First-principles data

| Formula | System | Theory | Remark | Result |
|---|---|---|---|---|
| a free-standing (111) film of 3 cation layers cut from polar orthorhombic (Pca21) ZrO2 | polar axis c, with 4 H2O taken up on each face per 46 Å² cell | LDA on r²SCAN+rVV10 geometries | not checked against measurements; includes the effect of the field from its faces' net charge | surface excess energy per unit area relative to the parent crystal and gaseous H2O at 0 K, averaged over both sides -0.659 J/m²; energy with respect to the bulk monoclinic (P21/c) phase and isolated H2O at 0 K -273.6 meV per cation |
| a free-standing (101) film of 8 cation layers cut from polar orthorhombic (Pca21) HfO2 | polar axis c, with 3 NH3 taken up on each face per 36 Å² cell | r²SCAN on r²SCAN+rVV10 geometries | not checked against measurements; includes the effect of the field from its faces' net charge; it may have no barrier to the lower form; only metastable | surface excess energy per unit area relative to the parent crystal and gaseous NH3 at 0 K, averaged over both sides 0.695 J/m²; energy with respect to the bulk monoclinic (P21/c) phase and isolated NH3 at 0 K 259.0 meV per cation; energy of adsorption on the initially bare film, per NH3 (negative when energetically favoured) -1.063 eV |
| freestanding (112)-oriented tetragonal Hf0.5Zr0.5O2 (P42/nmc) thin film with a thickness of 8 cation layers | indexed with a = 3.6 Å, b = 3.6 Å, c = 5.2 Å, alternating Hf/Zr layers, no adsorbates | PBEsol on r²SCAN+rVV10 geometries | not checked against measurements; the film left that phase as it relaxed, and what it became depends on the search | surface excess energy per unit area relative to the parent crystal, averaged over both sides 1.417 J/m²; excess energy over the monoclinic bulk crystal (space group P21/c) 512.0 meV per cation; magnitude of the vacuum-level offset between the two faces 0.00 eV |